Simulation summary

| formula | symmetry | case | theory | remark | result |
|---|---|---|---|---|---|
| Sc5 Si3 | P63/mcm | neutral scandium vacancy (VSc) (8-fold site), 32 atoms/cell | rVV10 | - | density of states within about 0.4 eV of the Fermi level 0.668 states/eV per atom |
| Mo1 Nb2 S8 Ta1 | P-6m2 | - | r2SCAN+D3(BJ) | doubtful | density of states within about 0.4 eV of the Fermi level 0.311 states/eV per atom; spin polarisation near the Fermi level -38.99 % |
| ordered Cu2Sn0.5Si0.5SeTe2 | Cm | - | DFT (PBEsol) | - | density of states within about 0.4 eV of the Fermi level 0.285 states/eV per atom; energy of mixing from Cu2SiSeTe2 and Cu2SnSeTe2 in the Cmc21 structure 2.328 meV/atom |
| Au1 Si1 Y1 | P63/mmc | tin substitutional on silicon (SnSi), 1/8 substitution | HSEsol | - | density of states within about 0.4 eV of the Fermi level 0.335 states/eV per atom |
| In1 Sc1 Zn1 | P63mc | - | DFT (PBEsol) | - | density of states within about 0.4 eV of the Fermi level 0.359 states/eV per atom |
| Hf5Zr2C7 | I4/mmm | N substituting for C (next to 2 Hf and 4 Zr), 7.14% N | BEEF-vdW | - | density of states within about 0.4 eV of the Fermi level 0.143 states/eV per atom |
| C1 Ge2 Si1 | R3m | sulfur substitutional on carbon (SC), with 14.3% sulfur | AM05 | - | density of states within about 0.4 eV of the Fermi level 0.191 states/eV per atom |
| Y3Zn2Al7 | R-3m | neutral Zn-on-Al antisite (6-fold site), 48-atom cell | HSE06 hybrid DFT | - | density of states within about 0.4 eV of the Fermi level 0.260 states/eV per atom |
| Ca1 Co1 Ga4 | P21/m | neutral native calcium interstitial (Ca_i), 24 atoms/cell | r2SCAN+rVV10 | - | density of states within about 0.4 eV of the Fermi level 0.395 states/eV per atom |
| Al2 As1 In4 N5 | Cm | zinc substitutional on aluminum (ZnAl) (4-fold site), 1/6 substitution | HISS | - | density of states within about 0.4 eV of the Fermi level 0.023 states/eV per atom |
| ordered Sn0.5Ge0.1875Si0.3125 | Pm | lead substitutional on tin (PbSn) (site 7 of 8), 1/16 substitution | DFT (PBEsol) | - | density of states within about 0.4 eV of the Fermi level 0.142 states/eV per atom |
| TaNbW2 | Pmmm | neutral Nb vacancy, 32-atom cell | SOGGA | - | density of states within about 0.4 eV of the Fermi level 0.743 states/eV per atom |
| D024 TiPd3 | - | manganese substitutional on titanium (MnTi) (site 2 of 2), 1/12 substitution | r2SCAN+rVV10 | - | density of states within about 0.4 eV of the Fermi level 0.249 states/eV per atom; spin polarisation near the Fermi level 4.36 %; net spin moment of the cell 4.981 μB; largest spin moment on one atom 4.400 μB |
| Ag3 In1 | Pmmn | - | HSE06 hybrid DFT | - | density of states within about 0.4 eV of the Fermi level 0.255 states/eV per atom |
| Al5 La1 Rh1 | P4/mmm | - | HSE06 hybrid DFT | - | density of states within about 0.4 eV of the Fermi level 0.228 states/eV per atom |
| HfCr3Ge2 | P63/mmc | - | r2SCAN meta-GGA | doubtful | density of states within about 0.4 eV of the Fermi level 0.476 states/eV per atom; spin polarisation near the Fermi level -57.03 %; largest spin moment on one atom 2.796 μB |
| C6 Ta4 Ti1 W1 | P3m1 | zirconium substitutional on tantalum (ZrTa) (site 2 of 4), 1/16 substitution | HSE06 hybrid DFT | - | density of states within about 0.4 eV of the Fermi level 0.250 states/eV per atom |
| L12 MnPt3 | - | nickel substitutional on manganese (NiMn), 1/8 substitution | HSE06 hybrid DFT | - | density of states within about 0.4 eV of the Fermi level 0.532 states/eV per atom; largest spin moment on one atom 4.308 μB |
| tetragonal YSi2 | - | rhodium substitutional on silicon (RhSi), 1/20 substitution | DFT (PBEsol) | - | density of states within about 0.4 eV of the Fermi level 0.412 states/eV per atom |
| Ge2 La5 Te1 | Fmmm | neutral germanium vacancy (VGe) (site 1 of 2), 32 atoms/cell | r2SCAN meta-GGA | - | density of states within about 0.4 eV of the Fermi level 1.124 states/eV per atom |
| C3 Si1 Zr4 | P63/mmc | neutral silicon vacancy (VSi), 64 atoms/cell | HSE06 hybrid DFT | doubtful | density of states within about 0.4 eV of the Fermi level 0.198 states/eV per atom |
| Ba2CuGa7 | P4mm | - | HSE06 hybrid DFT | doubtful | density of states within about 0.4 eV of the Fermi level 0.296 states/eV per atom |
| Ga1 Pt4 Sr2 Zn3 | C222 | gold substitutional on zinc (AuZn) (4-fold site), 1/9 substitution | HSE03 | - | density of states within about 0.4 eV of the Fermi level 0.279 states/eV per atom |
| As4 Ca3 Cu2 Ni2 | P-3m1 | titanium substitutional on calcium (TiCa) (next to 6 As and 6 Cu), 1/9 substitution | DFT (PBEsol) | - | density of states within about 0.4 eV of the Fermi level 0.467 states/eV per atom; spin polarisation near the Fermi level 13.49 %; net spin moment of the cell 0.898 μB; largest spin moment on one atom 0.803 μB |
| Rh5Al | Cmmm | Pb substituting for Al, 1 in 6 | HSE03 | - | density of states within about 0.4 eV of the Fermi level 0.814 states/eV per atom |
| BaRhF6 | R-3m | O substituting for F, 1 in 18 | DFT-LDA | - | density of states within about 0.4 eV of the Fermi level 0.664 states/eV per atom |
| Pd5 S2 | P-1 | manganese substitutional on palladium (MnPd) (10-fold site), 1/20 substitution | DFT (PBEsol) | doubtful: the average over energy may be far from the value at the Fermi level itself, and can even change the other way | density of states within about 0.4 eV of the Fermi level 0.574 states/eV per atom |
| As2 Eu1 Mn2 | P-3m1 | neutral boron interstitial (B_i), 30 atoms/cell | HSE06 hybrid DFT | - | density of states within about 0.4 eV of the Fermi level 0.170 states/eV per atom; net spin moment of the cell 0.001 μB; largest spin moment on one atom 6.907 μB |
| Au1 Ga1 Sc1 | P63/mmc | - | r2SCAN meta-GGA | - | density of states within about 0.4 eV of the Fermi level 0.525 states/eV per atom |
| Pt3 S5 Te1 | Cm | - | r2SCAN+D3(BJ) | - | density of states within about 0.4 eV of the Fermi level 0.150 states/eV per atom |
| Al1 Cu7 Y2 | P-4m2 | lithium substitutional on copper (LiCu) (site 2 of 5), 1/28 substitution | r2SCAN+rVV10 | - | density of states within about 0.4 eV of the Fermi level 0.493 states/eV per atom |
| LaMnIn5 | P4/mmm | - | r2SCAN meta-GGA | - | density of states within about 0.4 eV of the Fermi level 0.503 states/eV per atom; spin polarisation near the Fermi level -12.91 %; largest spin moment on one atom 3.903 μB |